DFT results

We ran r2SCAN meta-GGA on rhombohedral Sc$_2$Te$_2$S (No. 166) and found that its incompressibility is 25 GPa.